DFT results

- (101̄2) hexagonal Mn₃Ti₂Si surface [P6₃/mmc]: DFT (r2SCAN) surface energy per unit area 2.27 J m-2
- (116) tetragonal ordered Mg₀.₁₈₇₅Cd₀.₀₆₂₅Zn₀.₇₅Te surface [I4̄m2]: DFT (r2SCAN) surface energy per unit area 0.49 J m-2